Computed values

β-Si3N4(0001) with 6.0 NH2 and 6.0 NH per nm², band of the antisymmetric N-H stretch of weakly hydrogen-bonded NH2 bonded to Si (2 modes per cell) at the reacting site after the step Ru(dmbd)(CO)3 → Ru(dmbd)(CO)2* + CO (dmbd = 2,3-dimethylbutadiene), 1.5 nm² cell by r2SCAN+rVV10 (remark: such values missed their lab check in r2SCAN+rVV10; the product may have lower forms; rough for a hydrogen-bonded group) => 0→1 transition wavenumber (Morse oscillator estimate) 3467 cm^-1
isolated Cu adatom on Al(111) under 1.5% biaxial compressive strain by transition-state theory on PBEsol with r2SCAN+rVV10's prefactor (remark: not checked against measurements; the prefactor is assumed, and may be tenfold off) => kex per path, adatom ↔ surface atom (T = 25 °C) 750 s⁻¹, kex per path, adatom ↔ surface atom (T = 100 °C) 61000 s⁻¹, kex per path, adatom ↔ surface atom (T = 250 °C) 9e+06 s⁻¹, kex per path, adatom ↔ surface atom (T = 400 °C) 1.4e+08 s⁻¹
amorphous In-Ga-Zn-O (In:Ga:Zn = 2:1:3), Zn atom (bonded to 4 O; 2.48 Å from the defect) at interstitial H (charge +1; as a hydroxyl; nearest metals Zn at 2.3 Å, Zn at 2.5 Å, Zn at 2.5 Å, Zn at 2.6 Å and Ga at 2.8 Å) by DFT (r2SCAN) (remark: such values missed their lab check; a learned potential made the glass) => C_Q (e²qQ/h) of ⁶⁷Zn 26.6 MHz, quadrupolar asymmetry parameter ηQ 0.50
bare Ru(0001), band of the C-H stretch of CH bonded to two C and Ru (the lower in wavenumber of 2 such; one mode per cell) at the reacting site after the step Cu(acac)2 → Cu(acac)* + acac*, 1.0 nm² cell by r2SCAN+rVV10 (remark: not checked against measurements; the product may have lower forms) => infrared band strength per cell for out-of-plane polarisation 0.1 km/mol
Ga vacancy near the interface between HfO₂ and GaN(0001), GaN side of interface 1, the Ga-face (0001) of GaN facing HfO₂, 0.9 Å in, 3 N and 1 O neighbours by TASK (remark: one site in one model; the same calculation in HSE06 missed its lab check) => defect effective U parameter centered on charge state -2 0.47 eV
baddeleyite (ZrO₂), N_O–Cl_O, charge -1, spin 1/2, on the O site with 4 Zr at a mean 2.21 Å and the O site with 3 Zr at a mean 2.09 Å, about C1 symmetry, nucleus: N with 4 Zr at 2.13 to 2.24 Å, part of the defect, 4.81 Å from the atom with the most spin by hybrid DFT (HSE06) => nitrogen-14 hyperfine interaction tensor eigenvalue closest to zero -0.02 MHz, intermediate-magnitude principal value of the ¹⁴N hyperfine tensor -0.06 MHz, principal ¹⁴N hyperfine coupling constant of largest magnitude -0.11 MHz, core spin-polarisation contribution to the ¹⁴N Fermi contact term 0.02 MHz
Zn/Hf(0001) (single adatom, B step, triangular microfacet) by RPBE (remark: the same calculation in r2SCAN+rVV10 missed its lab check on barriers; the program warned about an electronic state) => diffusion barrier for hopping along the lower step edge 0.406 eV, energy barrier for an adatom at the upper step edge to hop down to the lower terrace 0.529 eV, Ehrlich-Schwoebel (ES) barrier, hopping mechanism, as descent saddle minus terrace saddle 0.379 eV
wurtzite AlN, Sc_Al–Hf_Al, charge 0, spin 1/2, about C1 symmetry, nucleus: Hf with 4 N at 2.02 to 2.09 Å, part of the defect, 3.02 Å from the atom with the most spin by hybrid DFT (HSE06) (remark: hardly checked against measurements for such a metal; the isotropic part lacks core polarization) => hafnium-177 hyperfine interaction tensor eigenvalue closest to zero 45.9 MHz, hafnium-177 hyperfine interaction tensor eigenvalue with the middle absolute value 53.2 MHz, largest-magnitude principal value of the ¹⁷⁷Hf hyperfine tensor 123 MHz